First-principles data

Crystal  Case  Theory  Remark  Result
the gas-phase protolysis WOF4 + PH3 → WO(PH2)F3 + HF  -  r2SCAN-D4//ωB97X-D3(BJ)  the same calculation in ωB97M-V missed its lab check on transition metals' reaction enthalpies  reaction enthalpy ΔH_r (298 K) 111.4 kJ mol⁻¹
amorphous In-Ga-Zn oxide (In:Ga:Zn = 1:4:1)  Ga atom (bonded to 4 O; 2.31 Å from the defect) at an O vacancy (charge +2; the missing O was bonded to 3 Ga; nearest metals Ga at 1.7 Å, Ga at 2.3 Å, Ga at 2.3 Å, Ga at 3.4 Å and Ga at 3.6 Å)  r²SCAN  such values missed their lab check; a learned potential made the glass  C_Q (e²qQ/h) of ⁷¹Ga 20.4 MHz; quadrupole asymmetry parameter η 0.11
Si_Al near the a-Al2O3/a-InGaZn4O7 interface  site in the amorphous Al2O3 film, 0.8 Å off interface 1, CN = 4 (O)  r²SCAN  one site in one model; shallow levels aren't counted  stable charge q between the valence and conduction band edges of a-InGaZn4O7 1 e
amorphous InGaZnO_x (In/Ga/Zn molar ratio 1/1/2)  O atom (bonded to 2 In and 2 Zn; 3.05 Å from the defect) at an O vacancy holding two H (charge +2; as one H on metal and a hydroxyl; the missing O was bonded to 1 In, 1 Ga and 2 Zn; nearest metals Zn at 2.0 Å, Zn at 2.0 Å, In at 2.2 Å, Ga at 2.4 Å and Zn at 3.4 Å)  LAK on r2SCAN geometries  such values missed their lab check; a learned potential made the glass  nuclear quadrupole coupling constant C_Q of ¹⁷O -2.69 MHz